DFT results

## (101) La3Zn2 surface (I4/mmm), thickness t = 11.0 Å
r2SCAN+SOC results
electronic DOS in a window of about ±0.2 eV centered on the Fermi energy: 1.106 states/eV per atom

## (001) cadmium diarsenide surface (P4_12_12), thickness t = 15.4 Å
r2SCAN+D3(BJ) results
electron affinity (EA): 3.34 eV